compound, system, theory, remark, result
clean Cu(111), "(cyclopentadienyl)tris(dimethylamido)hafnium adsorbed on a full inhibitor layer of 1,3-dimethylimidazol-2-ylidene (bound by IMe → C5H7N2* + ½ H2; 3.4 per nm²), surface cell area 1.48 nm²", r²SCAN+rVV10, -, shortest H(molecule)–H(inhibitor) distance 2.18 Å; z-position of the precursor Hf relative to the top heavy atom of the undisturbed layer 3.1 Å; Bader charge of the adsorbate -0.01 e
amorphous HfO2 surface bearing 6.7 OH groups per nm², "bis(ethylcyclopentadienyl)ruthenium adsorbed on a full inhibitor layer of acetic acid (bound by AcOH + OH* → C2H3O2* + H2O; 6.7 per nm²), less one molecule per cell,, surface cell area 1.19 nm²", r²SCAN+rVV10, one patch of a glass that a learned potential made, shortest H(molecule)–H(inhibitor) distance 2.17 Å; z-position of the precursor Ru relative to the top heavy atom of the undisturbed layer 2.4 Å; Bader charge of the adsorbate 0.01 e
clean W(110), "methoxo(methyl)bis(methylcyclopentadienyl)hafnium adsorbed on a full inhibitor layer of 3-hexyne (bound by hexyne → C6H9* + ½ H2; 3.4 per nm²), surface cell area 1.48 nm²", r²SCAN+rVV10, -, shortest H(molecule)–H(inhibitor) distance 2.23 Å; z-position of the precursor Hf relative to the top heavy atom of the undisturbed layer 3.7 Å; Bader charge of the adsorbate 0.01 e
bare Ru(0001), "(cyclopentadienyl)tris(dimethylamido)hafnium adsorbed on a full inhibitor layer of butanal (bound by butanal → C4H7O* + ½ H2; 3.8 per nm²), 1.57 nm² cell", r²SCAN+rVV10, -, shortest H(molecule)–H(inhibitor) distance 1.96 Å; z-position of the precursor Hf relative to the top heavy atom of the undisturbed layer 2.5 Å; Bader charge of the adsorbate 0.03 e
a-Si3N4 surface bearing 4.3 NH2 groups and 4.3 NH groups per nm², "(cyclopentadienyl)tris(dimethylamido)hafnium adsorbed on a full inhibitor layer of 2,2,6,6-tetramethyl-3,5-heptanedione (enol) (bound by Hthd + NH2* → C11H19O2* + NH3; 1.7 per nm²), surface cell area 1.16 nm²", r²SCAN+rVV10, one patch of a glass that a learned potential made; the slab has a lower form, shortest H(molecule)–H(inhibitor) distance 2.06 Å; z-position of the precursor Hf relative to the top heavy atom of the undisturbed layer 2.6 Å; Bader charge of the adsorbate 0.01 e
bare TiN(100), "bis(tert-butylimido)bis(dimethylamido)molybdenum adsorbed on a full inhibitor layer of 3-hexyne (bound by hexyne → C6H9* + ½ H2; 2.8 per nm²), 1.78 nm² cell", r²SCAN+rVV10, its electronic state is in doubt, shortest H(molecule)–H(inhibitor) distance 2.05 Å; z-position of the precursor Mo relative to the top heavy atom of the undisturbed layer 2.1 Å; Bader charge of the adsorbate 0.01 e
amorphous TiO2 with 4.1 OH per nm², "bis(ethylcyclopentadienyl)ruthenium adsorbed on a full inhibitor layer of (dimethylamino)trimethylsilane (bound by SiMe3(NMe2) + H* → SiC3H9* + C2H7N; 3.4 per nm²), 1.46 nm² cell", r²SCAN+rVV10, one patch of a glass that a learned potential made, shortest H(molecule)–H(inhibitor) distance 2.22 Å; z-position of the precursor Ru relative to the top heavy atom of the undisturbed layer 0.9 Å; Bader charge of the adsorbate 0.00 e
"hydroxylated monoclinic ZrO2(-111), with 4.5 bridging OH per nm²", "bis(ethylcyclopentadienyl)ruthenium adsorbed on a full inhibitor layer of (dimethylamino)trimethylsilane (bound by SiMe3(NMe2) + H* → SiC3H9* + C2H7N; 3.0 per nm²), 1.33 nm² cell", r²SCAN+rVV10, -, shortest H(molecule)–H(inhibitor) distance 2.29 Å; z-position of the precursor Ru relative to the top heavy atom of the undisturbed layer 3.2 Å; Bader charge of the adsorbate 0.00 e
amorphous SiO2 surface bearing 4.1 OH groups per nm², "tetrakis(dimethylamido)titanium adsorbed on a full inhibitor layer of bis(dimethylamino)dimethylsilane (bound by SiMe2(NMe2)2 + H* → SiC4H12N* + C2H7N; 2.1 per nm²), less one molecule per cell,, surface cell area 1.45 nm²", r²SCAN+rVV10, one patch of a glass that a learned potential made; the reference layer relaxed to a lower form; the slab has a lower form, shortest H(molecule)–H(inhibitor) distance 2.20 Å; z-position of the precursor Ti relative to the top heavy atom of the undisturbed layer 0.8 Å; Bader charge of the adsorbate 0.01 e
clean Mo(110), "dicarbonyl(methylcyclopentadienyl)(nitrosyl)molybdenum adsorbed on a full inhibitor layer of butanethiol (bound by BuSH → C4H9S* + ½ H2; 5.9 per nm²), surface cell area 1.54 nm²", r²SCAN+rVV10, -, shortest H(molecule)–H(inhibitor) distance 2.31 Å; z-position of the precursor Mo relative to the top heavy atom of the undisturbed layer 3.6 Å; Bader charge of the adsorbate -0.08 e
bare C54-TiSi2(001) slab, "tetrakis(dimethylamido)hafnium adsorbed on a full inhibitor layer of butanethiol (bound by BuSH → C4H9S* + H*; 5.1 per nm²), less one molecule per cell,, surface cell area 1.57 nm²", r²SCAN+rVV10, the slab has a lower form, shortest H(molecule)–H(inhibitor) distance 2.08 Å; z-position of the precursor Hf relative to the top heavy atom of the undisturbed layer 1.8 Å; Bader charge of the adsorbate 0.03 e
amorphous Ta2O5 surface bearing 4.7 OH groups per nm², "tetrakis(dimethylamido)hafnium adsorbed on a full inhibitor layer of (dimethylamino)trimethylsilane (bound by SiMe3(NMe2) + H* → SiC3H9* + C2H7N; 3.9 per nm²), less one molecule per cell,, surface cell area 1.27 nm²", r²SCAN+rVV10, one patch of a glass that a learned potential made; the slab has a lower form, shortest H(molecule)–H(inhibitor) distance 2.18 Å; z-position of the precursor Hf relative to the top heavy atom of the undisturbed layer 2.7 Å; Bader charge of the adsorbate 0.01 e